r2SCAN on r2SCAN+rVV10 geometries run on clean Pd(111) surface, adsorbed product of the step N2H4 → NHNH2* + H* (N2H4 dissociates at a bond to H), coverage 0.95 per nm² (remark: the product may have lower forms) finished: work function with the adsorbate = 4.56 eV
r2SCAN on r2SCAN+rVV10 geometries run on TiN(100) (clean surface), intact adsorbed GaCl3, coverage 0.86 per nm² (remark: partly dissociated, with a bond stretched by over 18%; at best metastable, as a reacted form is lower) finished: work function with the adsorbate = 4.33 eV
r2SCAN on r2SCAN+rVV10 geometries run on clean W(110) surface, adsorbed product of the step Ta(NMe2)5 → Ta(NMe2)4* + NMe2*, coverage 0.88 per nm² (remark: the product may have lower forms) finished: work function with the adsorbate = 2.74 eV
r2SCAN on r2SCAN+rVV10 geometries run on clean C54-TiSi₂(001), reacted GaCl3 (split into Ga (on Si) and 3 × Cl (on Ti)), coverage 0.64 per nm² (remark: the thin slab distorts; the surface is metastable, as it has a lower form; other products may be lower) finished: work function with the adsorbate = 4.42 eV
r2SCAN on r2SCAN+rVV10 geometries run on clean CoSi₂(111) surface with Si–Co–Si trilayer termination, intact adsorbed RuO4, coverage 0.91 per nm² (remark: partly dissociated, with a bond stretched by over 18%; may be in another magnetic state; at best metastable, as a reacted form is lower; a bond of the surface opens) finished: work function with the adsorbate = 5.76 eV